{"formula": "amorphous SiO2 with 4.1 × 10¹⁴ Si-CH3 groups/cm²", "case": "etch step (*O)3Si(CH3) + HF(g) + H2O(g) → (*O)2SiF(CH3) + *OH + H2O(g) (HF breaking the Si-O back bond, with H2O as the proton's relay), Si site with initial Si-O bond lengths of 1.62, 1.64 and 1.67 Å and Si-C of 1.85 Å, cleavage of the 1.62 Å bond, 1.45 nm² surface cell", "xc": "r2SCAN+rVV10", "remark": "not checked against measurements; one patch of a glass that a learned potential made; one site of one small amorphous model", "ΔE_ads of the co-adsorbed reactant pair (negative if favorable) [eV]": -1.09, "reaction energy from separated reactants to separated products at the most favorable site found [eV]": -2.15}